PBE+D3(BJ) predicts that a two-dimensional crystal of monoclinic VF4 (vanadium fluoride) in P2_1/c, #14 (2 layers thick) has an ionization energy of 7.6 eV.
DFT (PBEsol) predicts that a neutral F interstitial in HfSiC2 in R3m (28-atom cell, from the pure elements) (remark: doubtful) has a defect formation enthalpy ΔHf of -1.3 eV.
AM05 gives MnP-type PtSi a DOS near EF (about ±0.2 eV) of 0.233 states/eV per atom.
r2SCAN meta-GGA gives a neutral P-on-In antisite defect (site 2 of 3) in rhombohedral In7PAs6 in R3, #146 (28-atom cell, chemical potentials of the pure elements) a defect formation enthalpy ΔHf of 2.6 eV.
DFT-LDA predicts that defect chalcopyrite In2ZnSe4 has an enthalpy of formation of -0.6 eV per atom.
DFT (PBE) gives hexagonal MnVC2 (manganese vanadium carbide) in P-6m2, #187 a DOS near EF (about ±0.4 eV) of 0.448 states/eV per atom.
HSE06@PBE predicts that orthorhombic Ge2Si(100) surface in Imma, #74 (film thickness: 5.9 Å, termination: H) has an electron affinity (EA) of 2.8 eV.
TPSS gives a substitutional Re impurity at the Mo site in a sheet of MoS2 (molybdenum sulfide) (8.33% Re doping) a work function Φ of 4.1 eV.
r2SCAN meta-GGA predicts that monoclinic ordered Hg0.4Mg0.2Zn0.4S0.4Te0.6 in Pm, #6 has a calculated energy gap of 0.0 eV.
optB88-vdW gives a substitutional C impurity at the Si site (next to 2 Ni, 4 Pd and 4 Si) in orthorhombic PdNiSi2 (palladium nickel silicide) in Pmm2, #25 (25% C doping) a DOS near EF (about ±0.4 eV) of 0.329 states/eV per atom.
DFT (PBEsol) predicts that a substitutional Ta impurity at the Ti site in tetragonal SrTiO3 (strontium titanium oxide) in P4/mmm, #123 (1-in-8 doping, with -0.75% equibiaxial strain parallel to (001)) has a lattice parameter along the a axis of 3.867 Å, a c of 3.943 Å, an average distance from the dopant site to its 6 nearest neighbors of 1.961 Å and a change in cell volume per atom of 0.740 %.
r2SCAN meta-GGA predicts that the (11-20) surface of hexagonal RuPt intermetallic in P-6m2, #187 (5.5 Å thick film) has a work function Φ of 5.0 eV.
DFT-LDA predicts that the (11-20) surface of InAl2P3 in P3m1 (8.0 Å film) has an electron affinity (EA) of 4.4 eV.
PET-OMAD-S (machine-learned potential) gives monoclinic ordered BaI1.25Cl0.75 in Pm, #6 a polycrystalline shear modulus in the Voigt-Reuss-Hill approximation of 10.02 GPa, an aggregate Young's modulus Y (VRH) of 26.40 GPa, a largest normal-mode wavenumber at the simulation cell's Brillouin-zone center of 170.3 cm⁻¹, a Hill-averaged Poisson ratio of 0.317, a polycrystalline longitudinal sound velocity of 2.768 km s⁻¹ and a S-wave velocity of the polycrystalline material of 1.432 km s⁻¹.
HSEsol gives triclinic ordered PbS0.25Se0.25Te0.5 in P-1, #2 a calculated energy gap of 0.8 eV.
DFT-LDA gives the (111) surface of Cs2SeBr6 in Fm-3m (6.2 Å film) a calculated energy gap of 2.1 eV.
r2SCAN+D4 gives rhombohedral SbAs(11-20) surface in R3m, #160 (6.1 Å thick film) (remark: doubtful: it includes the strain energy of another functional's geometry) a γ_surf of 0.6 J m-2.
PBEsol+D3 predicts that rhombohedral InAlO3 (indium aluminum oxide) in R3c, #161 has a calculated energy gap of 2.4 eV.
PBE+U gives a substitutional Co impurity at the Ru site in rhombohedral LiRuF6 (lithium ruthenium fluoride) in R-3, #148 (substituted fraction x = 1/4) a total spin moment per cell of 13 μB and a highest spin magnetic moment among all atomic sites of 3.156 μB.
DFT (PBEsol) gives the (10-11) surface of rhombohedral NiFe intermetallic in R-3m, #166 (6.4 Å thick film) a work function Φ of 4.7 eV.
DFT (PBE) predicts that a (0001) surface slab of Mg3Au intermetallic (approximately 8 Å thick, with Sc on the outermost Mg sites) has a DOS near EF (about ±0.2 eV) of 0.673 states/eV per atom.
DFT (PBEsol) gives a neutral Al vacancy (site 3 of 3) in rhombohedral ordered In0.5Al1.5O3 in R3, #146 (supercell of 40 atoms) a total spin moment per cell of 2.999 μB and a highest spin magnetic moment among all atomic sites of 0.301 μB.
PBE0 gives rhombohedral MgPbSn2O6 (magnesium lead tin oxide) in R3, #146 a calculated largest Eg near the Fermi energy of 3.689 eV and a calculated HOMO-LUMO gap of 3.689 eV.
DFT (PBE) gives a sheet of Zr3Se2S4 a hole conductivity effective mass (directional harmonic mean) of 0.251 m₀.
DFT (PBEsol) predicts that a neutral O vacancy in alpha-quartz GeO2 in P3_221, #154 (supercell of 27 atoms) has a mean radial displacement of the defect's first coordination shell (positive outward) of -0.262 Å and a largest displacement of a host atom of 0.341 Å.
DFT (PBEsol) gives trigonal Te(0001) surface (6.0 Å thick film) a distance between the top and bottom atomic planes of the slab of 3.446 Å.
r2SCAN meta-GGA predicts that SnTiO4 in P312 has a CBM effective mass of 1.62 m₀.
MACE-MPA-0 (machine-learned potential) gives a substitutional Sn impurity at the Ga site in CuPt-type In0.5Ga0.5As (substituted fraction x = 1/7) a substitutional energy of 0.8 eV.
r2SCAN meta-GGA gives a substitutional Co impurity at the Ni site in CrB-type NiB (substituted fraction x = 1/12) a substitutional energy of -0.2 eV.
DFT (PBEsol) predicts that the (11-20) surface of trigonal HfZr2S6 (hafnium zirconium sulfide) in P-3m1, #164 (9.4 Å thick film) has a γ_surf of 0.2 J m-2.
DFT (PBEsol) gives rock-salt AlN(110) surface (8.6 Å thick film) a γ_surf of 3.4 J m-2.
PET-OMat-S+D3(BJ) (machine-learned potential) predicts that tetragonal Hf4CP4 in I4/mmm, #139 (remark: doubtful: the cell is unstable against strain in DFT) has a polycrystalline shear modulus in the Voigt-Reuss-Hill approximation of 14.29 GPa, an aggregate Young's modulus Y (VRH) of 40.82 GPa, a C11 of 157.7 GPa, a C12 of 93.87 GPa, a C13 of 70.49 GPa and a C33 of 103.2 GPa.